First-principles data

Ag3PS4 [P-43m], +1.5% biaxial strain in the (111) plane; DFT-r2SCAN; E_strain: 2.107 meV per atom; direction-averaged in-plane stress σip (positive for tension): 1.028 GPa
CuLaSi2 [R-3m]; DFT-PBEsol; incompressibility: 101 GPa
LaNi4Ge [Cmmm]; DFT-HSE06; Debye characteristic temperature from elastic data: 329.9 K
Sn2NaAgBr6 [R3]; DFT-HSE06; crystal density: 4.048 g/cc; avg. NN distance rNN: 2.785 Å; unit-cell edge length a: 7.650 Å; unit cell dimension c: 20.59 Å; mean bond length between the Br site and its 4 nearest neighbours: 3.035 Å
LaRh2NiB [P4/mmm]; TM; cell volume per atom: 14.6 Å^3/atom
InGaSSe [R3m], -2% biaxial strain in the (0001) plane; r²SCAN+D4; cell volume per atom: 24.7 Å^3/atom
HgZn3Se2Te2 [R3m]; r²SCAN+D3(BJ); cell volume per atom: 26.7 Å^3/atom
Au2PtBa3P3 [R32]; DFT-PBEsol; D(E) averaged from about 0.2 eV below to about 0.2 eV above EF: 0.171 states/eV per atom; Hill-averaged shear modulus GH: 36.96 GPa; isotropic Young's modulus in the Voigt–Reuss–Hill (VRH) scheme: 94.87 GPa; C11: 144.4 GPa; C12: 66.72 GPa; C13: 35.04 GPa
AuNi2CdN [P4/mmm]; DFT-HSE06; calculated electronic band gap: 0.00 eV
SrAlGaPo4 [I222]; HISS; incompressibility: 25 GPa
CdHOBr [P63mc], +4.5% (0001) biaxial strain, out-of-plane dimension fixed; DFT-r2SCAN; avg. NN distance rNN: 1.802 Å; shortest Cd nearest-neighbour distance: 2.379 Å; maximum first-shell bond length around cadmium: 2.379 Å
Sn2ZrSSe5 [P3m1]; r²SCAN+rVV10; formation energy: -0.84 eV per atom